Computed values

Crystal	Symmetry	Case	Theory	Remark	Result
ferroelectric orthorhombic hafnium dioxide	-	(Y_{Hf}–F_{O}) defect complex, q = +1, S = 1/2, 3-fold coordinated O site with a mean Hf–O distance of 2.10 Å, approximate C1 symmetry	HSE	the electron may be partly the host's own	net spin magnetization summed over all F sites 0.00 electrons; net spin magnetization summed over all Hf sites -0.04 electrons; net spin magnetization summed over all O sites 1.04 electrons; net spin magnetization summed over all Y sites 0.00 electrons
cubic yttrium(III) oxide	Ia-3	(F_{O}–F_{O}) defect complex, q = -1, S = 1/2, approximately C1 symmetry	PBEsol on HSE06 geometries	-	net spin magnetization summed over all F sites 0.01 electrons; net spin magnetization summed over all O sites 0.34 electrons; net spin magnetization summed over all Y sites 0.66 electrons